DFT results

According to HSE06 hybrid DFT, phosphorus on the nitrogen site in a-SiN1.333 (remark: this method missed its lab check in oxides; a learned potential made the glass; only 3 of 6 sites gave a value) has a std. dev. over sites, vertical level vs. VBM, 0 → +1 of 0.50 eV and a std. dev. over sites, vertical level vs. VBM, -1 → 0 of 0.59 eV.